Formula; Symmetry; experiment; Theory; Energy of formation [eV per atom]
Zr2Co3Si; R-3m; -; r2SCAN meta-GGA; -0.47
cubic Ba2ZnPoO6; Fm-3m; -; r2SCAN meta-GGA; -1.99
orthorhombic WNiPd; Pmmn; -; r2SCAN meta-GGA; -0.01
orthorhombic CsC5; Cmmm; -; r2SCAN+rVV10; -0.04
tetragonal Ta2Si (ditantalum silicide); I4/mcm; formation enthalpy = -30 kcal/mol (298 K); DFT (PBEsol); -0.61
tetragonal CuGa5S8; P-42m; -; r2SCAN+rVV10; -0.79
Sr2Mg3Se5; R-3m; -; r2SCAN+rVV10; -1.78
orthorhombic Rb17Na6InAl8F48; Immm; -; r2SCAN meta-GGA; -3.40
orthorhombic SeO2 (selenium(IV) oxide); Pbcm; SeO2 (P42/mbc): formation enthalpy = -225.4 kJ/mol (298 K); r2SCAN+rVV10; -0.72
hexagonal HgW7Si14N28; P-6; -; r2SCAN meta-GGA; -1.07
trigonal Ga3MoTe5; P312; -; r2SCAN+rVV10; -0.37
orthorhombic Ti3VO8; C222; -; r2SCAN+U; -2.98
tetragonal Pb8Te; I4/mmm; -; r2SCAN+rVV10; -0.01
monoclinic Ti12O23(O2); Cm; -; r2SCAN meta-GGA; -3.20
Ca2Y2CuAu3Si4; P-3m1; -; r2SCAN meta-GGA; -0.76
triclinic Ca4Ni11FeO16; P1; -; r2SCAN+U; -1.72
orthorhombic Ba2V3O8; Pba2; -; r2SCAN+U; -2.77
orthorhombic BaY2MnO5; Pnma; -; r2SCAN+U; -3.29
trigonal Ti2HgN; P-3m1; -; r2SCAN meta-GGA; -1.08
rhombohedral LiAl2TaO6; R3; -; r2SCAN meta-GGA; -3.08
orthorhombic Ti2FeCo3GaGe; Cmme; -; r2SCAN meta-GGA; -0.44
triclinic WTe4O5F20; P-1; -; r2SCAN+rVV10; -2.11
monoclinic TaNi2Cu; C2/m; -; r2SCAN meta-GGA; -0.20
tetragonal V8Ru4Pd3; I4/mmm; -; r2SCAN meta-GGA; -0.27